Compound & Symmetry & System & Functional & Remark & Result \\
\hline
BaNbO$_6$RbZr & P4$_2$/mmc & - & DFT (r2SCAN) & - & net spin moment 0.0 Bohr magnetons per atom \\
Li5Au6Al & P2/m & - & DFT (r2SCAN) & - & shear modulus G 23 GPa; E-modulus 61 GPa \\
SSeZr & P3m1 & - & r²SCAN+rVV10 & - & crystal elongation from the Wulff construction 1; formation energy of a 5 nm nanoparticle -1.591 eV atom⁻¹ \\
Ni3Sn2Sb & Immm & - & DFT (r2SCAN) & - & cell volume per atom 17 Å^3/atom \\
CuGaOS & P2$_1$/c & (100) surface plane & the study of adsorption in HSE06 (starting from r²SCAN's structures) & - & adsorption energy E$_{ads}$ of CO calculated with the HSE06 hybrid functional -0.47 eV \\
HInO$_5$Se & P2$_1$/c & - & HSE06+D3 & - & cell volume per atom 13 Å^3/atom \\
RbSc7Ta2B16O2 & P2/m & - & r²SCAN+rVV10 & - & net spin moment 0.0 Bohr magnetons per atom \\
KSc3Te4 & P-3m1 & - & r²SCAN+rVV10 & - & B$_0$ 45 GPa \\
AlCdSbSe & R3m & - & DD-r²SCANH with spin-orbit coupling & - & E$_g$^dir − E$_g$ (DD-r2SCANH) 0.00 eV \\
Ba$_2$Ge$_2$MgO$_7$ & P-42$_1$m & - & r²SCAN+rVV10 & - & shear modulus G 37 GPa; E-modulus 97 GPa \\
Co$_4$Ga$_5$OsRu$_2$ & P4/mmm & - & DFT (r2SCAN) & - & cell volume per atom 12 Å^3/atom \\
CaMgTeSe & P21/m & - & a fit to the RPA's screening (on r²SCAN's bands) & - & reciprocal screening length 1.21 Å⁻¹ \\
NaRu$_3$Si$_3$Y & P4/nmm & - & DFT (r2SCAN) & - & B$_0$ 94 GPa \\
ordered AlSb$_{0.5}$P$_{0.5}$ & I-42d & - & DFT (r2SCAN) & - & cell volume per atom 24 Å^3/atom \\
C$_7$Sc$_2$Ti$_6$ & C2/m & - & DFT (r2SCAN) & - & calculated band gap E$_g$ 0.0 eV \\
Cl$_4$KNd & P4/nbm & - & r²SCAN+rVV10 & - & formation energy -2.5 eV atom⁻¹ \\
Bi$_2$Hf$_3$Os$_2$ & I4/mmm & - & DFT (r2SCAN) & - & calculated density 14.13 g/cm³; energy above the lowest-energy combination of other phases 33 meV/atom; cohesive energy of the solid 6.18 eV atom⁻¹; density of states at the Fermi level 0.26 per eV per atom \\
LiBaPt & P4/nmm & - & r²SCAN+rVV10 & - & net spin moment 0.0 Bohr magnetons per atom \\
Si$_2$C$_2$H & P-3m1 & - & r²SCAN+rVV10 & - & cell volume per atom 10 Å^3/atom \\
Na$_7$O$_6$P & P2$_1$3 & (210) surface plane & DFT (PBEsol) & perhaps lowered by a distortion & surface formation energy 0.6 J m-2 \\
La3NiAlS7 & P63 & (10-10) surface & PET-MAD, on structures that it relaxed and DFT didn't & on (10−10), C next to Ni, H to S & machine-learned force field (MLFF) energy of side-by-side CH$_4$ dissociation products at MLFF-optimized geometries 0.72 eV \\
Ba$_6$O$_{15}$Ti$_4$ & P4/nmm & - & r²SCAN+rVV10 & - & net spin moment 0.0 Bohr magnetons per atom \\
GeHgIn$_2$N$_4$ & I-42m & - & r²SCAN+rVV10 & - & formation energy 0.0 eV atom⁻¹ \\
Au$_2$Zr & I4/mmm & - & DFT (r2SCAN) & - & calculated density 14.31 g/cm³; energy above the lowest-energy combination of other phases -36 meV/atom; cohesive energy of the solid 4.82 eV atom⁻¹; density of states at the Fermi level 0.34 per eV per atom \\